W (Im-3m), vacancy-mediated molybdenum diffusion, on W's site, paired with a vacancy of W by PBEsol on r2SCAN geometries (remark: the same calculation in r2SCAN missed its lab check on differences between solutes) -> activation energy of diffusion with equilibrium vacancies 5.14 eV, activation energy of diffusion at a fixed vacancy concentration 1.72 eV
CH3NC(CH3)(O)NCH3(a) → CH3NC(CH3)O(a) + CH3N(a) on the ruthenium (10-15) surface by rev-vdW-DF2 (remark: this method missed its lab check) -> activation barrier from the adsorbed reactant 0.51 eV
rutile TiO2 with 1 Zr for Ti in 8 formula units, (001) film at -2% biaxial strain, space group C2/m, the ideal rutile cell's axes a ≤ b by GGA-PBEsol (remark: not checked against measurements; functionals disagree on whether it's polar; undoped rutile TiO2 comes out much too soft; includes local shifts around the defects) -> ionic polarization from formal charges 0.0 μC/cm²
Si at the [1-10]-tilt Σ11 (113) symmetric grain boundary in fcc Al, substituting for Al, 1.08 solute atoms per nm² by LAK + Landauer transport (remark: the same calculation in r2SCAN missed its lab check on pure metals' clean boundaries; may not be converged) -> specific resistance added to the clean boundary's 0.002 fΩ m², specific resistance 0.363 fΩ m², mean electron reflection probability 33.8 %, Landauer conductance per area 0.9327 ×10¹⁵ S/m²
initially bare Si(100), with buckled dimers (p(2×2)), after adding 10.2 Cl per nm², one impact of a neutral 25 eV Ar atom, incident along the normal, aimed at a point 0.1 Å from the middle of the widest gap between the top atoms, on a line that passes 0.29 Å from Cl 1.1 Å below the top and 0.60 Å from Si 3.0 Å below the top, slab at 0 K, at the moment of the greatest force on the projectile by PBEsol on r2SCAN geometries (remark: not checked against measurements; one trajectory, not a mean) -> potential energy (relative to the slab at rest and the projectile far away) 12.42 eV
m-ZrO2 (space group P21/c) with substitutional Y at 12.5% and Ge at 6.25% of cation sites plus charge-compensating vacancies at 3.12% of O sites, stress-free, one quasi-random Zr26Y4Ge2O62 cell by LDA (remark: not checked against measurements) -> shortest edge of the pseudocubic cell 5.113 Å, middle edge of the pseudocubic cell 5.144 Å, longest edge of the pseudocubic cell 5.306 Å
wurtzite GaN with La on 8.33% of the cation sites, (0001) film at +1% biaxial strain, one quasi-random Ga44La4N48 cell, uniform polarization reversal through the layered hexagonal structure by LDA (remark: the same calculation in r2SCAN+rVV10 missed its lab check; real films switch at far lower fields) -> intrinsic coercive field from the path's steepest slope (forward) 38.9 MV/cm, intrinsic coercive field from the path's steepest slope (backward) 38.4 MV/cm
Rh(C2H4)Cp adsorbed on Rh(111) by rev-vdW-DF2 (remark: this method missed its lab check) -> formation energy (against Rh(s), CH4(g) and H2(g)) 6.25 eV
α-AlF3(01-12), five-coordinated site, reaction Al* + 3 F* + 3 HNMe2(g) → Al vacancy + Al(NMe2)3(g) + 3 HF(g) at a top Al atom (originally bonded to 5 F), 1.92 nm² cell by ωB97M-V//r2SCAN+rVV10 (remark: r2SCAN+rVV10 missed its lab check on which materials etch) -> overall reaction energy per atom removed 8.54 eV
amorphous indium gallium zinc oxide with an atomic ratio of In:Ga:Zn = 1:2:1, In atom (bonded to 6 O; 3.99 Å from the defect) at interstitial H (charge -1; as H on metal; nearest metals Zn at 1.7 Å, In at 2.0 Å, In at 2.6 Å, Zn at 3.0 Å and Ga at 3.1 Å) by r²SCAN (remark: such values missed their lab check, which had only other elements; a learned potential made the glass; usually not the lowest form at this charge) -> quadrupole coupling C_Q of ¹¹⁵In -228 MHz, field-gradient asymmetry η 0.71
O segregated at the Σ9 (221)[1-10] symmetric tilt grain boundary in fcc Ir, substituting on the most open Ir site, one solute atom per 0.89 nm² by r²SCAN (remark: this method missed its lab check; the solute relaxes over 1 Å off that site) -> segregation energy from a substitutional site in bulk Ir (negative if bound) -0.85 eV
wurtzite-type Al0.67Sc0.33N with gallium substituted on 50% of the cation sites, stress-free, one quasi-random Ga24Sc16Al8N48 cell by r²SCAN (remark: the same calculation in r2SCAN+rVV10 missed its lab check) -> electromechanical coupling kt² 10.5 %
cubic InP (F-43m), Sc(In) defect, neutral, 1e20 defects/cm³ by PBEsol (partly with r2SCAN force constants) + T-matrix and Boltzmann transport (remark: the same calculation in r2SCAN missed its lab check) -> lattice thermal conductivity at 300 K (free paths limited by boundaries to 20 nm) 3.54 W/(m K), lattice thermal conductivity at 300 K (free paths limited by boundaries to 100 nm) 7.29 W/(m K), lattice thermal conductivity at 300 K (free paths limited by boundaries to 1000 nm) 13.4 W/(m K)
amorphous indium gallium zinc oxide with an atomic ratio of In:Ga:Zn = 1:3:6, Ga atom (bonded to 4 O; to 5 O without the defect; 3.63 Å from the defect) at an O vacancy holding two H (charge 0; as two H on metals; the missing O was bonded to 1 Ga and 3 Zn; nearest metals Zn at 2.0 Å, Zn at 2.1 Å, Ga at 2.6 Å, Zn at 2.8 Å and Zn at 3.3 Å) by r²SCAN (remark: not checked against measurements; a learned potential made the glass; with the core hole its sign may differ) -> initial-state Ga 1s binding-energy shift (relative to its element's mean in the defect-free film) 0.23 eV, initial-state Ga 1s binding-energy shift (relative to the same atom without the defect) 0.24 eV
gas-phase electron-impact dissociative ionization BBrI2 + e⁻ → I⁺ + BBrI + 2e⁻ by B2GP-PLYP-D3(BJ)//ωB97X-D3(BJ) (remark: not checked against measurements) -> thermochemical threshold energy at 0 K 13.63 eV
vacancy-compensated Fe-doped Pca2₁ Hf0.5Zr0.5O2, Fe on 12.5% of cation sites and vacancies on 3.12% of O sites, stress-free, one quasi-random Hf14Zr14Fe4O62 cell by r2SCAN+rVV10 -> effective coordination number of Fe 5.1, mean bond length of Fe 2.002 Å, effective coordination number of Hf 6.5, mean bond length of Hf 2.120 Å, effective coordination number of Zr 6.5, mean bond length of Zr 2.133 Å
gaseous TiClBr3⁻, doublet, anion of: tribromochlorotitanium by ωB97X-D3(BJ) -> zero-point energy 0.102 eV, lowest harmonic wavenumber 35 cm-1, highest harmonic wavenumber 412 cm-1
Cu (Fm-3m), Zn-C pair (Zn on Cu's site and interstitial C), 108-site supercell, 3.14 Å apart, sharing 3 host neighbours, C beside 6 Cu by r²SCAN -> change in the relaxation volume on pairing -0.1 Å³, largest displacement of a host atom 0.13 Å, Bader charge of Zn 0.29 e, shortest Zn-Cu distance 2.52 Å, displacement of Zn off the lattice site 0.04 Å, Bader charge of C -0.94 e
W native oxide, modeled as a-WO3 with 4.1 OH/nm², reaction O-H* + Ru(dmbd)(CO)3 → O-Ru(CO)3(dmbd·H)* (Ru(dmbd)(CO)3 = tricarbonyl(2,3-dimethylbutadiene)ruthenium), 1.46 nm² cell, gas at 10 Pa by transition-state theory on r2SCAN+rVV10 (remark: this method missed its lab check on sticking probabilities; a lower path may exist; one patch of a glass that a learned potential made; the product can fall back, so it assumes a further step that takes 1 s) -> log10 of the net rate per site in s⁻¹, ignoring competing reactions (150 °C) -4.9, log10 of the net rate per site in s⁻¹, ignoring competing reactions (250 °C) -6.9, log10 of the net rate per site in s⁻¹, ignoring competing reactions (350 °C) -8.2, log10 of the net rate per site in s⁻¹, ignoring competing reactions (450 °C) -9.1
isolated neutral Rb–Bi diatomic system, lowest electronic state found, relative to the separate atoms by scalar-relativistic r2SCAN (remark: not checked against measurements) -> interaction energy (0.8 Å apart) 721.9 eV, interaction energy (0.9 Å apart) 450.4 eV, interaction energy (1 Å apart) 289.5 eV
aqueous cleavage of the Hf-N bond of Hf(NH2)3-NHHf(NH2)3 (a cluster model of a nitrogen-rich nitride of Hf) by water, 3 further explicit waters, in pure water, hydrolysis by ωB97M-V/C-PCM//B3LYP-D4 (remark: this method missed its lab check; the metal has fewer neighbors than in many solids, so may react far more easily than its film; the metal may hold too few waters; ωB97M-V's barriers on metals are below measured ones; forms with a further bridge, which can be much lower, were left out) -> Gibbs energy barrier at 25 °C (largest rise from the reactants or any minimum reached first) 64.3 kJ/mol, log10 of the Eyring rate per bond in s⁻¹ (25 °C, in pure water) 1.5
solid Ti(C5H4Me)2Cl2, molecular crystal, space group Pnma, 4 formula units per primitive cell, hypothetical packing copied from the Hf analogue by rev-vdW-DF2 -> density 1.591 g/cm³, shortest lattice constant 6.425 Å, middle lattice constant 12.087 Å, longest lattice constant 14.894 Å
TaN (Fm-3m), in tension along [100], other stresses relaxed by r²SCAN (remark: in r2SCAN the structure is unstable, or nearly so, even before it's strained) -> transverse strain (perpendicular to the load and to [010], at 1% tensile strain) -0.2 %, transverse strain (perpendicular to the load and to [010], at 2.5% tensile strain) -0.4 %, transverse strain (perpendicular to the load and to [010], at 5% tensile strain) -0.9 %, transverse strain (perpendicular to the load and to [010], at 7.5% tensile strain) -1.4 %, transverse strain (perpendicular to the load and to [010], at 10% tensile strain) -1.8 %, transverse strain (perpendicular to the load and to [010], at 11.6% tensile strain) -2.1 %
an isolated pair of neutral Co and Ru atoms, lowest electronic state found, the interaction energy over the bare nuclei's repulsion by scalar-relativistic r2SCAN (remark: not checked against measurements) -> screening function (0.7 Å apart) 0.0221, screening function (0.8 Å apart) 0.0142